{"compound": "monoclinic Cd4SSe3", "space_group": "Pm", "system": "(001) biaxial strain, ε = +1.6%", "method": "DFT-PBEsol", "E(ε) − E(0) [meV per atom]": 3.127, "average in-plane stress (tensile positive) [GPa]": 1.155}